DFT results

the Pd-Ag-Cu-In compound PdAgCuIn (P3m1, trigonal) was studied in LDA, where its mean density of states in a window of roughly ±0.2 eV centred on EF equals 0.374 states/eV per atom.
the Mg-Mn-Bi compound MgMnBi (F-43m, cubic) was studied in optB86b-vdW, where its mean density of states in a window of roughly ±0.2 eV centred on EF equals 0.889 states/eV per atom, its Fermi velocity averaged over the Fermi surface equals 2.421 10⁵ m/s, its spin polarization near EF equals -77.68 % and its largest atomic spin magnetic moment equals 3.458 Bohr magnetons.
the In-Pb compound InPb (Pm-3m, cubic) was studied in r²SCAN, where its mean density of states in a window of roughly ±0.2 eV centred on EF equals 0.478 states/eV per atom, its Fermi velocity averaged over the Fermi surface equals 13.50 10⁵ m/s, its elastic stiffness constant C11 equals 35.34 GPa, its elastic stiffness constant C12 equals 45.48 GPa and its elastic stiffness constant C44 equals 10.13 GPa.
Sn2BiBr (Amm2) (at 1.5 GPa) was studied in rVV10, where its mean density of states in a window of roughly ±0.2 eV centred on EF equals 0.413 states/eV per atom and its Fermi velocity averaged over the Fermi surface equals 6.704 10⁵ m/s.
Within revPBE, Bi4S3Te3 (Immm) (at 2 GPa) is found to have a mean density of states in a window of roughly ±0.2 eV centred on EF of 0.635 states/eV per atom.
Within LDA (VWN), VPtTe4 (P2/m) (+3% biaxial strain in the (100) plane) is found to have a mean density of states in a window of roughly ±0.2 eV centred on EF of 0.748 states/eV per atom, a spin polarization near EF of 53.81 % and a largest atomic spin magnetic moment of 1.570 Bohr magnetons.
CsCl-type AuLi (Pm-3m) was studied in GGA-PBEsol, where its mean density of states in a window of roughly ±0.2 eV centred on EF equals 0.246 states/eV per atom, its elastic stiffness constant C11 equals 66.26 GPa, its elastic stiffness constant C12 equals 70.97 GPa and its elastic stiffness constant C44 equals 46.80 GPa.
Within revTPSS, alpha-MoB2 (P6/mmm) is found to have a mean density of states in a window of roughly ±0.2 eV centred on EF of 0.491 states/eV per atom and a Fermi velocity averaged over the Fermi surface of 6.465 10⁵ m/s.
the lead silicide Pb2Si3 (C2/m, monoclinic) was studied in TPSS, where its mean density of states in a window of roughly ±0.2 eV centred on EF equals 0.088 states/eV per atom.
ordered Sn0.5Ge0.25Si0.25 (Pmm2, orthorhombic) (+1% (001) biaxial strain, out-of-plane dimension fixed) was studied in LDA, where its mean density of states in a window of roughly ±0.2 eV centred on EF equals 0.064 states/eV per atom, its strain-induced change in total energy equals 1.958 meV atom⁻¹ and its mean in-plane stress σ∥ (positive = tensile) equals 1.301 GPa.
beryllium (Be) (P63/mmc, hexagonal) (+0.8% biaxial strain parallel to (0001)) was studied in AM05, where its mean density of states in a window of roughly ±0.2 eV centred on EF equals 0.067 states/eV per atom, its strain-induced change in total energy equals 1.117 meV atom⁻¹ and its mean in-plane stress σ∥ (positive = tensile) equals 2.959 GPa.
the Fe-Co compound Fe2Co5 (I4/mmm, tetragonal) was studied in r²SCAN, where its mean density of states in a window of roughly ±0.2 eV centred on EF equals 0.767 states/eV per atom, its spin polarization near EF equals -63.83 % and its largest atomic spin magnetic moment equals 2.861 Bohr magnetons.
Within GGA-PBEsol, B2 cobalt aluminide (+4.5% strain along [111], no Poisson relaxation) is found to have a mean density of states in a window of roughly ±0.2 eV centred on EF of 0.464 states/eV per atom, a Fermi velocity averaged over the Fermi surface of 3.035 10⁵ m/s, a strain-induced change in total energy of 24.58 meV atom⁻¹ and a longitudinal stress in uniaxial tension (+) or compression (−) of 14.60 GPa.
Within rev-vdW-DF2, Ti2NiCu (P21/m) is found to have a mean density of states in a window of roughly ±0.2 eV centred on EF of 0.651 states/eV per atom.
B1 indium nitride was studied in GGA-PBE, where its mean density of states in a window of roughly ±0.2 eV centred on EF equals 0.025 states/eV per atom, its GH equals 92.42 GPa, its aggregate Young's modulus Y (VRH) equals 229.7 GPa, its elastic stiffness constant C11 equals 237.6 GPa, its elastic stiffness constant C12 equals 104.7 GPa and its elastic stiffness constant C44 equals 115.3 GPa.
Within GGA-PBEsol, the titanium niobium nitride TiNbN2 (P4/mmm, tetragonal) (-0.8% biaxial strain parallel to (001)) is found to have a mean density of states in a window of roughly ±0.2 eV centred on EF of 0.449 states/eV per atom, a Fermi velocity averaged over the Fermi surface of 7.999 10⁵ m/s, a strain-induced change in total energy of 3.068 meV atom⁻¹ and a mean in-plane stress σ∥ (positive = tensile) of -6.006 GPa.
Si2GeC (Cm, monoclinic) (under uniaxial strain of +2% in the [010] direction) was studied in LDA, where its mean density of states in a window of roughly ±0.2 eV centred on EF equals 0.128 states/eV per atom, its strain-induced change in total energy equals 3.194 meV atom⁻¹ and its longitudinal stress in uniaxial tension (+) or compression (−) equals 3.334 GPa.
Within PW91, eta2-AlCu (C2/m) (+2.4% biaxial strain in the (001) plane) is found to have a mean density of states in a window of roughly ±0.2 eV centred on EF of 0.216 states/eV per atom.
the Co-Ni-Cu-Zn compound Co3NiCu3Zn (P-6m2, hexagonal) (pressurized to 8 GPa) was studied in LDA, where its mean density of states in a window of roughly ±0.2 eV centred on EF equals 0.758 states/eV per atom, its spin polarization near EF equals -52.57 % and its largest atomic spin magnetic moment equals 1.476 Bohr magnetons.
CdSbSnI (Pmmn) (at 2 GPa) was studied in PBE+D3(BJ), where its mean density of states in a window of roughly ±0.2 eV centred on EF equals 0.365 states/eV per atom.
Within GGA-PBE, the Mo-Ir-Pt-Ag compound Mo4IrPt2Ag (Pmm2, orthorhombic) is found to have a mean density of states in a window of roughly ±0.2 eV centred on EF of 0.723 states/eV per atom.
Within GGA-PBE, the Ru-Cu compound RuCu (C2/m, monoclinic) (constrained to the NiCu lattice) is found to have a mean density of states in a window of roughly ±0.2 eV centred on EF of 0.732 states/eV per atom and a Fermi velocity averaged over the Fermi surface of 3.589 10⁵ m/s.
the scandium iridium carbide Sc3IrC4 (Immm, orthorhombic) was studied in LDA, where its mean density of states in a window of roughly ±0.2 eV centred on EF equals 0.325 states/eV per atom.
RhCuAl2 (Fm-3m) (+3.38% shear strain between [001] and [110]) was studied in AM05, where its mean density of states in a window of roughly ±0.2 eV centred on EF equals 0.351 states/eV per atom, its Fermi velocity averaged over the Fermi surface equals 8.459 10⁵ m/s, its strain-induced change in total energy equals 4.916 meV atom⁻¹ and its shear stress equals 3.686 GPa.